Calculated properties

With SCAN, we obtain for SnMoSe4 (space group Cm) (at 8 GPa) a reflectance at 589 nm of 50.83 %, a refractive index at 589 nm of 3.004, an extinction coefficient at 589 nm of 2.899, a refractive index at 193 nm of 1.724 and an extinction coefficient at 193 nm of 2.601.
With SevenNet-0 (machine-learned potential), we obtain for As3OTaY2 (space group Immm) a volume of 21.7 Å³ per atom.
With BLYP, we obtain for F6LiRbSn (space group P312) a volume of 18.3 Å³ per atom.
Calculations on HfS6Sn3Te2 (space group P3m1) with PET-MAD-S 1.6 (machine-learned potential) (remark: doubtful: it includes the strain energy of another functional's geometry) yield a formation energy of -0.66 eV per atom.
Calculations on GaNi3Pt4 (space group I4/mmm) with PBEsol+DMFT yield a calculated band gap of 0.00 eV.
With LAK, we obtain for Ba2BiKO5 (space group Immm) (-1.5% equibiaxial strain in (010)) (remark: doubtful) a hole mass (harmonic mean over directions) of 1.898 m_e.
With revTPSS, we obtain for Ba2BrKO6 (space group R-3) (remark: doubtful: it includes the strain energy of another functional's geometry) a formation energy of -1.37 eV per atom.
With BLYP, we obtain for CaNiO3Pt3S5 (space group Cm) (remark: not the ground state) a magnetic moment of 0.15 μB per atom.
With WC, we obtain for AgCl6MnSnTl (space group R3) (constrained to the TlAgMnSnBr6 lattice) a largest spin moment on one atom of 4.444 μB.
Calculations on Pd3Sb4Sr2Zr (space group P-4m2) with DFT-r2SCAN yield a calculated band gap of 0.00 eV.
Calculations on O6SnSr2Ti (space group P4/mmm) with DFT-PBEsol (remark: doubtful) yield an electron effective mass of 0.64 electron masses.
Calculations on F2O3Sr2Ti (space group P4/nmm) with DFT-r2SCAN yield a hole mass (harmonic mean over directions) of 1.465 m_e.
Calculations on Al2As5B2Sb (space group R3m) with N12 yield a density of states within about 0.2 eV of the Fermi level of 0.399 states/eV per atom.
Calculations on GdGe2NiSn4 (space group R-3m) with MACE-MPA-0 (machine-learned potential) yield an elastic constant C11 of 62.92 GPa, an elastic constant C12 of 68.60 GPa, an elastic constant C13 of 46.38 GPa, an elastic constant C33 of 63.63 GPa and an elastic constant C44 of 25.66 GPa.
With HSE06+D3(BJ), we obtain for Ga2As2Se3Te3 (space group P2/m) a volume of 23.3 Å³ per atom.
With DFT-PBEsol, we obtain for Au8In2PbSb4Sn (space group Cmmm) a volume of 22.8 Å³ per atom.
With DFT-PBEsol, we obtain for HgSTe3Zn3 (space group R3m) a volume of 27.2 Å³ per atom.
With DFT-r2SCAN, we obtain for Cu3In2Sb3Sn (space group Cm) (uniaxially strained by -3% along [010]) (remark: doubtful: the reference from which the result counts may be unsound) a shortest distance from Cu to its first shell of neighbours of 2.712 Å and a mean transverse strain of 1.531 %.
Calculations on I4MnRb2 (space group I4/mmm) with MACE-MPA-0 (machine-learned potential) (remark: not the ground state) yield a lowest optical phonon at the zone centre (negative if imaginary) of 26.06 cm⁻¹.
Calculations on C3H6CrN2O6 (space group P21/m) with r2SCAN+rVV10 yield a volume of 9.9 Å³ per atom.
Calculations on CuGdMg2 (space group I4/mmm) with LDA+U yield a magnetic moment of 0.00 μB per atom.
With HSE06+BSE, we obtain for HfO2 (space group Pmn2_1) a binding energy of the lowest direct exciton of 0.639 eV, an energy of the lowest bright exciton of 5.395 eV and a refractive index at 589 nm with excitons of 2.235. In the lab, HfO2 (phase not stated) shows a refractive index of 1.95 (infrared).
With DFT-PBEsol, we obtain for CoPt5 (space group Cmmm) a magnetic moment of 0.55 μB per atom.
With MACE-MPA-0 (machine-learned potential), we obtain for CuMo2Nb3 (space group Cmmm) a formation energy of 0.00 eV per atom.